Calculated properties

## CuSrP [No. 194], nickel-on-copper substitution, 25% Ni
LAK results
density of states within about 0.4 eV of the Fermi level: 0.211 states/eV per atom

## marcasite-type copper diselenide, neutral copper antisite on the selenium site, 24-atom cell
r2SCAN results
density of states within about 0.4 eV of the Fermi level: 0.472 states/eV per atom

## CdAuLi2 [No. 225]
PBE+D3(BJ) results
density of states within about 0.4 eV of the Fermi level: 0.274 states/eV per atom

## Al2GaSrAs [No. 156], silicon-on-gallium substitution, 1 in 6
PBEsol results
density of states within about 0.4 eV of the Fermi level: 0.258 states/eV per atom

## CoRh [No. 187], neutral cobalt vacancy defect, 36-atom cell
PBE results
density of states within about 0.4 eV of the Fermi level: 1.246 states/eV per atom
spin polarisation near the Fermi level: -18.78 %
net spin moment of the cell: 43.24 μB
largest spin moment on one atom: 2.001 μB

## PtSrAs [No. 194], (11-20)-oriented surface, 8.4 Å film
RPBE results
density of states within about 0.4 eV of the Fermi level: 0.663 states/eV per atom

## Al2InN2P [No. 156]
BLYP results
density of states within about 0.4 eV of the Fermi level: 0.067 states/eV per atom

## GeSi2C2Sn [P3m1], B substituting for C (site 1 of 4), 1 in 12
LDA results
density of states within about 0.4 eV of the Fermi level: 0.095 states/eV per atom